La8Ir3 (space group R-3), (0001) surface, 12.2 Å film | BLYP | near-Fermi-level density of states (DOS, window half-width ≈ 0.2 eV) 1.392 states/eV per atom
orthorhombic Hg$_{2}$Zn$_{6}$S$_{6}$TeSe (space group Imm2, no. 44) | PET-OMAD-S (machine-learned potential) | bulk elastic modulus 65 GPa
Fe3Ni20B6 (space group Fm-3m), neutral Ni vacancy (3-fold site), 29-atom cell | r2SCAN meta-GGA | average nearest-neighbor outward relaxation at the defect site 0.034 Å | largest displacement of a host atom 0.351 Å
MgLa2InN (space group P4/mmm), Pb substituting for Mg, 1 in 6 | GGA-PBEsol | substitution energy E$_{sub}$ 0.32 eV
Li4OBr2 (space group I4/mmm), (100) surface, 5.8 Å film | WC | CBM depth below vacuum 1.96 eV
triclinic H$_{3}$CdSI$_{3}$ (space group P1, no. 1) | GAM | computed E$_{g}$^dir 2.296 eV
Y2Se3 (space group Fddd) | GGA-PBEsol | V/N 27.9 A^3/atom
rhombohedral SrGe$_{2}$ (space group R$\bar{3}$m, no. 166) | PET-OMAD-S (machine-learned potential) (remark: without LO-TO splitting) | ω$_{max}$(Γ) 237 cm⁻¹
trigonal AlIn$_{5}$N$_{3}$As$_{3}$ (space group P31m, no. 157) | BEEF-vdW | near-Fermi-level density of states (DOS, window half-width ≈ 0.4 eV) 0.261 states/eV per atom
Sr2TeBr2 (space group R-3m), sheet, 3 layers | TASK | ionisation energy 6.19 eV
monoclinic TaScO$_{4}$ (space group P2/m, no. 10), neutral Ta vacancy (VTa), 24-atom cell, from the pure elements | r²SCAN+rVV10 (remark: doubtful: the cell, or its vacuum, may be too small for this result) | E$_{form}$ 14.22 eV
orthorhombic TaMo$_{2}$VS$_{8}$ (space group Imm2, no. 44), neutral Ta on the Mo site ($\mathrm{Ta_{Mo}}$), 24-atom cell, from the pure elements | SevenNet-l3i5 (machine-learned potential) (remark: doubtful: it includes the strain energy of another functional's geometry) | E$_{form}$ -0.42 eV